DFT results

Mo solute at the Σ9 (221)[1$\bar{1}$0] STGB in fcc Ir, substitutional at Ir site, 2.25 solute atoms/nm²
functional: PBEsol + Landauer transport
remark: the same calculation in r2SCAN missed its lab check on pure metals' clean boundaries; may not be converged
specific resistance added to the clean boundary's: 0.107 fΩ m²
specific resistance: 0.717 fΩ m²
mean electron reflection probability: 58.6 %
Landauer conductance per area: 0.8180 ×10¹⁵ S/m²